a single Sb atom adsorbed at an A-type, square-microfaceted step of Pt(111) was studied in transition-state theory on r2SCAN+rVV10 with PBEsol's prefactor (remark: this method missed its lab check on barriers; the slab's magnetism may be an artefact), where its terrace hopping rate per path at 25 °C equals 2.4e+07 s⁻¹, its terrace hopping rate per path at 100 °C equals 2.4e+08 s⁻¹, its terrace hopping rate per path at 250 °C equals 3.4e+09 s⁻¹ and its terrace hopping rate per path at 400 °C equals 1.4e+10 s⁻¹.
NiGe (nickel germanide) (space group Pnma) (MnP-type structure, axes b < a < c, in tension along [010], other stresses relaxed) was studied in DFT (PBEsol), where its true tensile stress σ at ε = 15% equals 13.4 GPa, its true tensile stress σ at ε = 15.9% equals 13.6 GPa, its true tensile stress σ at ε = 16.2% equals 13.5 GPa, its true tensile stress σ at ε = 16.9% equals 13.2 GPa and its true tensile stress σ at ε = 17.5% equals 12.2 GPa.
The Ge-vacancy pair (GeY–VY) in cubic yttrium(III) oxide (space group Ia-3) (charge -1, spin 1/2, on the Y site with 6 O at a mean 2.28 Å and the Y site with 6 O at a mean 2.28 Å, about C1 symmetry, nucleus: O with 1 Ge at 1.81 Å and 3 Y at 2.49 to 2.67 Å, 2.68 Å from the atom with the most spin) was studied in HSE06 hybrid DFT (remark: this charge is never the stable one), where its principal component of A(¹⁷O) with the smallest absolute value equals -0.46 MHz, its ¹⁷O HFC principal value Aii (second largest in magnitude) equals -0.73 MHz, its principal component of A(¹⁷O) with the largest absolute value equals -32.4 MHz and its core-polarisation term of the isotropic ¹⁷O HFCC equals 8.75 MHz.
Within PBEsol (partly with r2SCAN force constants) + T-matrix and Boltzmann transport, a substitutional Cd impurity at the Si site (CdSi) in 4H-silicon carbide (4H polytype, hexagonal (h) Si site, charge +1, 3 unpaired electrons, no free-carrier scattering, averaged over directions) (remark: the same calculation in r2SCAN missed its lab check on dopants that give free carriers; the defect's scattering is probably a little low; leaves out scattering by the defect's spin or reorientation; rough, as it's largely extrapolated to long waves; from a small supercell, whose images affect the defect strongly; sensitive to a small gap between the defect's levels) is found to have a phononic thermal conductivity at room temperature with 1 × 10²¹ defects per cubic centimetre of 46.6 W m-1 K-1.
an isolated Y adatom on the clean, Ti-terminated TiN(111) surface was studied in RPBE (remark: the same calculation in r2SCAN+rVV10 missed its lab check on metal adatoms; the program warned about an electronic state; the slab's magnetism may be an artefact), where its adsorption energy relative to the free atom (negative = bound) equals -4.101 eV.
interstitial silicon near the interface of SiO2 on Si3N4 (2.4 Å into the amorphous Si3N4 from interface 1, bonded to 2 N + 1 O + 1 Si at charge +2, bonded to 2 N + 1 Si at charge -2) was studied in HSE06 hybrid DFT (remark: one site in one model; a metastable level; includes a wider rearrangement of the stack; the defect moves or rebonds away from this site; its depth differs with its charge; this method missed its lab check), where its trap energy ET − EV for the 0/-1 transition, with respect to the a-Si3N4 valence band equals 3.32 eV, its (0/-1) charge transition level below the CBM of amorphous Si3N4 equals 1.12 eV, its trap energy ET − EV for the 0/-1 transition, with respect to the a-SiO2 valence band equals 5.74 eV, its (0/-1) charge transition level below the CBM of amorphous SiO2 equals 1.73 eV, its trap energy ET − EV for the -1/-2 transition, with respect to the a-Si3N4 valence band equals 3.27 eV and its (-1/-2) charge transition level below the CBM of amorphous Si3N4 equals 1.17 eV.
An O atom (of a hydroxyl; neighbours Zn at 2.07 Å (which has 4 O), Zn at 2.07 Å (4 O), Zn at 2.07 Å (4 O); H at 0.987 Å; 0.99 Å from the defect) at interstitial H (charge +1; as a hydroxyl; nearest metals Zn at 2.3 Å, Zn at 2.3 Å, Zn at 2.6 Å, Zn at 2.9 Å and In at 3.0 Å) in amorphous In-Zn oxide (In:Zn = 1:1) was studied in r2SCAN with half a core hole (remark: such values missed their lab check; a learned potential made the glass), where its O K-edge XAS onset shift vs. the same atom in the defect-free structure equals 1.97 eV and its O K-edge absorption centroid shift relative to the same atom without the defect equals 1.43 eV.
A Zn atom (bonded to 4 O; to 5 O without the defect; 2.56 Å from the defect) at an O vacancy holding one H (charge +1; as H on metal; the missing O was bonded to 4 Zn; nearest metals Zn at 1.9 Å, Zn at 1.9 Å, Zn at 2.1 Å, Zn at 2.6 Å and Zn at 3.2 Å) in amorphous In-Zn oxide (In:Zn = 1:5) was studied in HSE06 on r2SCAN geometries (remark: such values missed their lab check; a learned potential made the glass), where its ⁶⁷Zn quadrupole coupling constant (C_Q) equals 39.7 MHz.
The band of the antisymmetric C-H stretch of CH3 bonded to N (the higher in wavenumber of 2 such; 3 modes per cell) at the reacting site after the step O-H* + Hf(NMe2)4 → O-Hf(NMe2)3* + HNMe2 on Si0.5Ge0.5(100) bearing OH at the Si end and H at the Ge end of each dimer, zigzagging along the dimer row (1.2 nm² cell) was studied in DFT (PBEsol) (remark: one random arrangement of the alloy; the product may have lower forms), where its average bond length for the stretching mode equals 1.104 Å.
the reactant complex of the gas-phase reaction Mo(N(CH3)2)4 + cyclo[OSiH2OSiH2] → Mo(OSiH2OSiH2N(CH3)2)(N(CH3)2)3 (singlet; second reactant: a molecular model of a siloxane ring of two Si; surface modeled: silica) was studied in ωB97X-V, where its Mo–N distance (bond broken in the reaction) equals 2.12 Å, its Mayer bond order (MBO) of the Mo–N bond cleaved during the reaction equals 0.59, its Si–O distance (bond broken in the reaction) equals 1.77 Å, its Mayer bond order (MBO) of the Si–O bond cleaved during the reaction equals 0.86, its d(Mo–O) for the bond formed by the reaction equals 4.10 Å and its Mo-O MBO (bond formed on reaction) equals 0.00.
N on S's site next to N on S's site in 2H-WS2 (space group P63/mmc) (2H polytype, at the measured lattice, charge 0, Cs symmetry) was studied in RPBE, where its N–W separation averaged over 3 neighbouring W atoms around the defect's other N atom equals 2.024 Å and its average N–W bond length over 3 bonds to one of the two N atoms in the defect equals 2.024 Å.
the reactant complex of the gas-phase protolysis RuF5 + CH3CH(CH3)OH → Ru(CH3CH(CH3)O)F4 + HF (quartet) was studied in ωB97X-D3(BJ), where its S_rel (298 K, 1 bar, separated reactants as zero) equals -175.7 J/(mol K), its Hirshfeld partial charge summed over the first reactant's atoms equals -0.29 e and its spin density summed over the first reactant's atoms equals 2.98.
The etch step (*As)(*Cl)GaCl2 → the surface without it + GaCl3(g) (GaCl3 leaving; once the site has reacted with 3 Cl2) on (110)-oriented In0.5Ga0.5As with a clean surface (1.46 nm² cell) was studied in HSE06-D3(BJ)//r2SCAN+rVV10 (remark: not checked against measurements; the alloy is an ordered stand-in), where its energy of reaction with the products at infinite separation equals 1.35 eV.
gaseous Sc(OH)(OEt)2 (name: diethoxo(hydroxo)scandium) was studied in binary-encounter-Bethe (BEB) theory on Hartree-Fock orbitals with an ωB97M-V threshold (remark: not checked against measurements), where its maximum total electron ionization cross section σ_max equals 18.8 Å² and its electron energy at the ionization cross section maximum equals 84 eV.
Within DD-PBE0, interstitial hydrogen in amorphous indium germanium oxide (In:Ge = 5:1) (155-atom sample no. 3, Fermi level at the conduction band minimum, against ½H2) (remark: a learned potential made the glass; the activation energy is too high, to judge by measurements on In-Ga-Zn oxides) is found to have a sum of the lowest formation energy and the long-range migration barrier, charge +1 of 0.35 eV.
Within rev-vdW-DF2//r2SCAN+rVV10, the reaction O-GaEt2* + H2O → O-GaEt(OH)* + C2H6 (co-reactant's ligand exchange; following O-H* + GaEt3 → O-GaEt2* + C2H6; the grafted Ga is bonded to one O and one OH of the surface) on hydroxylated α-phase Al2O3(0001) at 15.3 bridging OH per nm² (1.37 nm² cell) (remark: not checked against measurements; includes a rearrangement of the surface) is found to have an initial-state adsorption energy ΔE_ads (negative if energetically favourable) of -0.64 eV.
A substitutional Bi impurity at the Sb site (BiSb) in AlSb (aluminum antimonide) (with the pure elements as reservoirs) was studied in r2SCAN+rVV10 with HSE06 band edges (remark: not checked against measurements), where its formation energy (EF = Eg/2) equals 0.55 eV and its energetically most favorable charge state, Fermi level halfway between VBM and CBM equals 0.00 e.
Ta in an interstitial position (Ta_{i}) in GaN (gallium(III) nitride) (net spin 0 μB at charge +5 and 1 μB at charge +4) was studied in DD-r2SCAN (remark: the same atoms are lower as another defect; an unsure charge correction), where its ΔQ (+5/+4) equals 2.74 amu^½ Å and its maximum displacement of any atom between the q = +5 and q = +4 geometries equals 0.16 Å.
Within HSE06 hybrid DFT, interstitial H in amorphous In-Ga-Zn oxide (In:Ga:Zn = 3:1:1) (168-atom sample no. 2, Fermi level at the conduction band minimum, against ½H2) (remark: a learned potential made the glass; the activation energy is too high, to judge by measurements) is found to have a sum of the lowest formation energy and the long-range migration barrier, charge +1 of -0.04 eV.
Within HSE06 hybrid DFT, Ga on Ge's site next to Si on Ge's site in rutile GeO2 (space group P42/mnm) (charge 0, spin 1/2, about Cs symmetry, nucleus: Ge with 6 O at 1.83 to 2.05 Å, 2.05 Å from the atom with the most spin) is found to have a germanium-73 quadrupole coupling constant (QCC) of -25.7 MHz, an EFG asymmetry parameter η of 0.72, a net unpaired spin inside the atomic Voronoi polyhedron of -0.007 electrons, a Ns↑ − Ns↓ in the atom's PAW sphere of -0.002 electrons, a net p-electron spin within the atom's projector augmented-wave sphere of -0.005 electrons and an atomic d spin population ρd (PAW sphere) of -0.002 electrons.
Within r2SCAN+rVV10, the band of the skeletal bend at Si bonded to two C, N and O (mixed with the antisymmetric Hf-O stretch of O bonded to two Hf and Si; the higher in wavenumber of 2 such; one mode per cell) at the reacting site after the step SiMe2(NMe2)2 → SiMe2(NMe2)* + NMe2* on bare monoclinic HfO2 (-111) slab (1.3 nm² cell) (remark: the product may have lower forms; less sure, as it couples to atoms that were held) is found to have a fraction of the band's vibrational character from the assigned motion of 43 %.
Zr_Se defect in a free-standing 2H-WSe2 monolayer was studied in HSE06 hybrid DFT (remark: a lower bound, as the guest's own compounds aren't counted; not checked against measurements), where its defect formation energy in the neutral charge state, W-rich limit, hcp Zr reference equals 1.55 eV and its defect formation energy in the neutral charge state, Se-rich limit, hcp Zr reference equals 2.52 eV.
A surface Cu atom (bonded to 9 Cu, and to I and In of the adsorbate; level with the adsorbate-free surface's top heavy atom) beside reacted InI3 (split into In (on Cu) and 3 × I (on Cu)) on clean Cu(111) (coverage 1.14 per nm²) was studied in r2SCAN on r2SCAN+rVV10 geometries (remark: other products may be lower), where its Bader effective charge of copper in the ground state equals 0.01 e and its Bader charge on Cu in the core-hole state, including the charge of the hole equals 0.52 e.
Within r2SCAN meta-GGA, GaAlAs2 in the P-4m2 structure with 3.12% substitution of Al by Be (3.4×10²⁰ cm⁻³) (ordered alloy, periodic array of neutral dopants, at the undoped r2SCAN lattice, no spin-orbit coupling) (remark: not checked against measurements) is found to have an rms hole–impurity matrix element times supercell volume at momentum transfer 0.48 Å⁻¹, 0.17 eV from the band edge of 35 eV Å³.